DFT results

| formula | space group | system | theory | highest spin moment of any atom [Bohr magnetons] |
|---|---|---|---|---|
| GdSH | #129 | at a pressure of 6 GPa | WC | 6.943 |